DFT results

Within r²SCAN+rVV10 shifted to the HSE06 gap, Fr₂AgScBr₆ (No. 225) is found to have a refractive index extrapolated to infinite wavelength of 1.92, an ε_inf of 3.68, a real part of the complex refractive index at 589 nm of 1.97, an Abbe coefficient of 24, a direct optical absorption onset E_onset at 1 μm⁻¹ of 4.31 eV and a calculated absorption onset energy minus bandgap of 0.19 eV.

GdAl₂₂O₃₄ (No. 2) was studied in r²SCAN shifted to the HSE06 gap, where its refractive index extrapolated to infinite wavelength equals 1.68, its ε_inf equals 2.81, its real part of the complex refractive index at 589 nm equals 1.70, its long-wavelength Δn equals 0.089, its double refraction for 589 nm light equals 0.086 and its direct optical absorption onset E_onset at 1 μm⁻¹ equals 1.62 eV.

Within r²SCAN shifted to the HSE06 gap, NaSr₂YF₈ (No. 119) is found to have a refractive index extrapolated to infinite wavelength of 1.46, an ε_inf of 2.12, a real part of the complex refractive index at 589 nm of 1.46, a long-wavelength Δn of 0.002, a double refraction for 589 nm light of 0.002 and an Abbe coefficient of 100.

Within r²SCAN shifted to the HSE06 gap, Sr₃YbIrO₆ (No. 167) is found to have a refractive index extrapolated to infinite wavelength of 2.08, an ε_inf of 4.32, a real part of the complex refractive index at 589 nm of 2.18, a long-wavelength Δn of 0.362, a double refraction for 589 nm light of 0.529 and an Abbe coefficient of 9.6.

Within r²SCAN shifted to the HSE06 gap, triclinic potassium gadolinium molybdate is found to have a refractive index extrapolated to infinite wavelength of 2.02, an ε_inf of 4.07, a real part of the complex refractive index at 589 nm of 2.07, a long-wavelength Δn of 0.040, a double refraction for 589 nm light of 0.043 and an Abbe coefficient of 29.

Within r²SCAN+rVV10 shifted to the HSE06 gap, BaPbSe₂ (No. 25) is found to have a refractive index extrapolated to infinite wavelength of 2.95, an ε_inf of 8.71, a real part of the complex refractive index at 589 nm of 3.78, a long-wavelength Δn of 0.188, a double refraction for 589 nm light of 0.745 and a direct optical absorption onset E_onset at 1 μm⁻¹ of 1.73 eV.

Within r²SCAN shifted to the HSE06 gap, K₂Na₂OsO₆ (No. 12) is found to have a refractive index extrapolated to infinite wavelength of 2.12, an ε_inf of 4.50, a real part of the complex refractive index at 589 nm of 2.33, a long-wavelength Δn of 0.053, a double refraction for 589 nm light of 0.093 and a direct optical absorption onset E_onset at 1 μm⁻¹ of 2.81 eV.

Within r²SCAN shifted to the HSE06 gap, Bi3AlMo2O12 (C2/c) is found to have a refractive index extrapolated to infinite wavelength of 2.27, an ε_inf of 5.15, a real part of the complex refractive index at 589 nm of 2.36, a long-wavelength Δn of 0.076, a double refraction for 589 nm light of 0.101 and an Abbe coefficient of 19.

Within r²SCAN+U shifted to the HSE06 gap, MgMnO(AsO4) (P212121) is found to have a refractive index extrapolated to infinite wavelength of 1.82, an ε_inf of 3.30, a real part of the complex refractive index at 589 nm of 1.87, a long-wavelength Δn of 0.143, a double refraction for 589 nm light of 0.169 and an Abbe coefficient of 19.

TmPtSb (No. 216) was studied in r²SCAN shifted to the HSE06 gap (remark: 4f levels left out), where its refractive index extrapolated to infinite wavelength equals 4.06, its ε_inf equals 16.5, its real part of the complex refractive index at 589 nm equals 4.66, its direct optical absorption onset E_onset at 1 μm⁻¹ equals 0.66 eV, its calculated absorption onset energy minus bandgap equals 0.05 eV and its direct optical absorption onset E_onset at 10 μm⁻¹ equals 1.47 eV.

Cd₃ZnTe₄ (No. 215) was studied in r²SCAN+rVV10 shifted to the HSE06 gap, where its refractive index extrapolated to infinite wavelength equals 2.70, its ε_inf equals 7.27, its real part of the complex refractive index at 589 nm equals 3.03, its direct optical absorption onset E_onset at 1 μm⁻¹ equals 1.74 eV, its calculated absorption onset energy minus bandgap equals 0.03 eV and its direct optical absorption onset E_onset at 10 μm⁻¹ equals 2.90 eV.

Within r²SCAN shifted to the HSE06 gap, Ti₃Ni₄Sb₄ (No. 121) is found to have a refractive index extrapolated to infinite wavelength of 4.36, an ε_inf of 19.0, a real part of the complex refractive index at 589 nm of 5.02, a long-wavelength Δn of 0.031, a double refraction for 589 nm light of 0.889 and a direct optical absorption onset E_onset at 1 μm⁻¹ of 1.31 eV.

Within r²SCAN shifted to the HSE06 gap, Pb₃Al₂F₁₂ (No. 14) is found to have a refractive index extrapolated to infinite wavelength of 1.67, an ε_inf of 2.78, a real part of the complex refractive index at 589 nm of 1.69, a long-wavelength Δn of 0.011, a double refraction for 589 nm light of 0.011 and an Abbe coefficient of 49.

Ba₄BiSbO (No. 107) was studied in r²SCAN shifted to the HSE06 gap + SOC, where its refractive index extrapolated to infinite wavelength equals 2.95, its ε_inf equals 8.69, its real part of the complex refractive index at 589 nm equals 3.56, its long-wavelength Δn equals 0.091, its double refraction for 589 nm light equals 0.212 and its direct optical absorption onset E_onset at 1 μm⁻¹ equals 0.85 eV.

SrAgTeBr (No. 166) was studied in r²SCAN+rVV10 shifted to the HSE06 gap, where its refractive index extrapolated to infinite wavelength equals 2.34, its ε_inf equals 5.46, its real part of the complex refractive index at 589 nm equals 2.52, its long-wavelength Δn equals 0.041, its double refraction for 589 nm light equals 0.085 and its direct optical absorption onset E_onset at 1 μm⁻¹ equals 2.54 eV.

Within r²SCAN shifted to the HSE06 gap, YAs₂O₄Cl (No. 90) is found to have a refractive index extrapolated to infinite wavelength of 2.09, an ε_inf of 4.36, a real part of the complex refractive index at 589 nm of 2.15, a long-wavelength Δn of 0.063, a double refraction for 589 nm light of 0.072 and an Abbe coefficient of 25.